Computed values

Q: What does r2SCAN give for Cr3Si-type V<sub>3</sub>As?
A: The wavelength of the dip in reflectivity is 740 nm and the reflectivity at the bottom of the spectral dip is 60 %.